Relaxed structures from a DFT study of the aqueous equilibrium [Cr(C5H7O2)(H2O)4]²⁺ ⇌ [Cr(C5H7O2)(OH)(H2O)3]⁺ + H⁺; ligand, in any protonation state: acetylacetonate

They can include metastable forms and fragments. Learned potentials proposed many of the starting structures.

A dissolved species (5 C, 1 Cr, 14 H and 6 O atoms, charge +1, quartet), relaxed in B3LYP-D4 in a continuum of water:
26
pbc="F F F"
Cr 1.21 0.582 0.191
C -1.131 -1.5 -2.669
C -0.747 -0.92 -1.341
O 0.355 -0.258 -1.326
C -1.569 -1.103 -0.217
C -1.309 -0.571 1.055
C -2.264 -0.801 2.188
O -0.272 0.135 1.345
H -0.322 -2.16 -3.023
H -1.227 -0.684 -3.404
H -2.071 -2.062 -2.62
H -2.48 -1.685 -0.345
H -3.126 -1.409 1.886
H -2.614 0.172 2.569
H -1.731 -1.3 3.014
O 0.234 2.402 -0.241
O 2.218 -0.925 0.667
O 2.7 1.248 -1.093
O 2.166 1.655 1.686
H -0.736 2.371 -0.185
H 0.437 2.795 -1.107
H 1.668 -1.672 0.948
H 2.94 0.625 -1.8
H 3.536 1.509 -0.671
H 2.441 1.127 2.454
H 1.694 2.429 2.039

A dissolved species (5 C, 1 Cr, 14 H and 6 O atoms, charge +1, quartet), relaxed in B3LYP-D4 in a continuum of water:
26
pbc="F F F"
Cr -0.247 1.284 0.218
C -1.979 -2.471 -0.73
C -0.901 -1.458 -0.482
O -1.31 -0.293 -0.126
C 0.452 -1.803 -0.634
C 1.526 -0.933 -0.39
C 2.941 -1.404 -0.552
O 1.394 0.292 -0.018
H -2.656 -2.092 -1.513
H -2.579 -2.591 0.187
H -1.572 -3.443 -1.033
H 0.684 -2.821 -0.943
H 3.442 -0.782 -1.312
H 3.483 -1.256 0.396
H 2.995 -2.459 -0.847
O -1.983 2.318 0.704
O -0.302 1.91 -1.548
O -0.163 0.799 2.269
O 0.829 2.976 0.756
H -2.033 3.233 0.379
H -2.808 1.891 0.417
H 0.108 1.299 -2.179
H -1.018 0.792 2.731
H 0.258 -0.052 2.478
H 0.779 3.72 0.133
H 0.658 3.344 1.639

A dissolved species (5 C, 1 Cr, 14 H and 6 O atoms, charge +1, quartet), relaxed in B3LYP-D4 in a continuum of water:
26
pbc="F F F"
Cr 1.145 0.53 0.183
C -1.267 -1.511 -2.641
C -0.859 -0.925 -1.323
O 0.241 -0.256 -1.335
C -1.659 -1.108 -0.184
C -1.391 -0.552 1.079
C -2.347 -0.755 2.217
O -0.354 0.157 1.35
H -0.47 -2.183 -2.999
H -1.364 -0.701 -3.383
H -2.213 -2.063 -2.575
H -2.57 -1.692 -0.295
H -3.213 -1.363 1.928
H -2.689 0.228 2.58
H -1.815 -1.241 3.052
O 0.239 2.365 -0.332
O 2.03 -1.083 0.559
O 2.748 1.132 -0.987
O 2.03 1.558 1.743
H -0.034 2.447 -1.261
H 0.745 3.17 -0.13
H 2.431 -1.092 1.441
H 2.545 1.667 -1.773
H 3.317 0.404 -1.291
H 3.002 1.589 1.738
H 1.773 1.278 2.638

A dissolved species (5 C, 1 Cr, 14 H and 6 O atoms, charge +1, quartet), relaxed in B3LYP-D4 in a continuum of water:
26
pbc="F F F"
Cr 0.897 -0.646 -0.856
C 0.912 2.516 1.98
C 0.36 1.386 1.161
O 1.203 0.823 0.369
C -0.986 1.011 1.288
C -1.597 -0.035 0.574
C -3.046 -0.358 0.791
O -0.985 -0.768 -0.284
H 1.315 3.288 1.305
H 0.155 2.961 2.637
H 1.754 2.144 2.586
H -1.6 1.567 1.994
H -3.137 -1.406 1.12
H -3.512 0.302 1.534
H -3.582 -0.271 -0.168
O 0.312 0.694 -2.289
O 1.387 -1.965 0.634
O 0.518 -2.236 -2.124
O 2.669 -0.65 -1.508
H 0.848 0.696 -3.1
H -0.616 0.635 -2.572
H 0.664 -2.533 0.951
H 2.13 -2.557 0.427
H -0.395 -2.315 -2.45
H 1.093 -2.3 -2.905
H 3.237 0.017 -1.093

A dissolved species with 12 outer waters (5 C, 1 Cr, 38 H and 18 O atoms, charge +1, quartet), relaxed in B3LYP-D4 in a continuum of water:
62
pbc="F F F"
Cr -0.363 0.119 -0.375
C -1.895 -2.676 -3.215
C -1.847 -1.826 -1.98
O -0.841 -1.029 -1.892
C -2.868 -1.915 -1.023
C -2.95 -1.142 0.146
C -4.125 -1.293 1.066
O -2.061 -0.287 0.512
H -0.945 -3.225 -3.314
H -1.985 -2.024 -4.099
H -2.734 -3.381 -3.197
H -3.677 -2.617 -1.216
H -4.91 -1.922 0.63
H -4.529 -0.299 1.311
H -3.782 -1.747 2.01
O -1.331 1.639 -1.378
O 0.524 -1.329 0.521
O 1.384 0.635 -1.273
O 0.009 1.462 1.112
H -1.674 2.355 -0.789
H -0.854 2.057 -2.149
H -0.06 -1.861 1.102
H 1.765 -0.015 -1.924
H 2.14 0.853 -0.665
H 0.262 1.101 2.007
H 0.675 2.182 0.938
O 2.592 -0.791 2.016
H 1.813 -1.056 1.424
H 3.075 -1.604 2.223
O 1.577 -3.056 -1.215
H 2.255 -3.556 -0.736
H 1.182 -2.429 -0.539
O -0.995 -2.848 2.386
H -0.368 -3.287 2.979
H -1.275 -2.032 2.868
O 0.277 -0.07 -4.295
H -0.214 -0.415 -3.519
H 1.181 -0.394 -4.114
O -1.731 -0.357 3.353
H -1.899 -0.131 2.416
H -0.853 0.038 3.541
O -0.097 2.538 -3.573
H 0.753 2.961 -3.377
H 0.135 1.633 -3.908
O 1.974 3.184 3.788
H 1.387 3.846 4.185
H 1.968 3.38 2.824
O 3.459 1.146 0.384
H 4.353 1.035 0.031
H 3.309 0.409 1.036
O 0.855 0.681 3.536
H 1.262 1.556 3.749
H 1.583 0.116 3.185
O 1.948 3.293 1.005
H 2.656 2.658 0.737
H 1.999 4.041 0.391
O -2.201 3.187 0.676
H -1.945 4.119 0.751
H -1.499 2.692 1.145
O 2.476 -1.188 -2.929
H 3.444 -1.151 -2.941
H 2.235 -1.964 -2.351
